Simulation summary

compound	case	method	remark	result
second transition state in the aqueous cleavage of the Si-O bond of Si(C6H5)(OH)2-OSiH3 (a cluster model of a low-k film or a silane's monolayer) by acid hydrolysis with H3O⁺	3 further explicit waters, etchant at 1 mol/L, associative path; at this point: Si-O breaks and H transfer	B3LYP-D4/C-PCM	-	Si(central)–O(leaving) bond length 2.097 Å; unsigned wavenumber of the imaginary mode 494 cm-1
intermediate of the gas-phase reaction Hf(CH3O)3Cp + Si(OH)3(Si(OH)3) → Hf(Si(OH)3)(CH3O)2Cp + Si(OH)3(OCH3)	singlet, whose only reacting bonds are the old Hf-O and the new Si-O; second reactant: a molecular model of an oxygen vacancy, which is an Si-Si bond; surface modeled: silica	ωB97X-D3(BJ)	-	r_Si–O (bond formed during the reaction) 1.66 Å; Mayer bond order for the silicon–oxygen bond established in the course of the reaction 0.98
the transition state of the gas-phase silylation Ni(dmap)2 + Si2H6 → Ni(SiH3)(dmap) + SiH3OCH(CH2N(CH3)2)(CH3)	singlet path; dmap: 1-dimethylamino-2-propoxide	ωB97X-D3(BJ)	spin-contaminated	length of the forming Si–O bond 1.89 Å; Mayer's bond order for the nascent silicon-oxygen bond 0.55
TS2 (aqueous Si–O cleavage by HF2⁻, Si(OH)3-OSiH3 cluster model of SiO2)	6 further explicit waters, etchant at 1 mol/L, associative path; at this point: Si-O breaks and H transfer	B3LYP-D4/C-PCM	-	Si(central)–O(leaving) bond length 1.981 Å; unsigned wavenumber of the imaginary mode 80 cm-1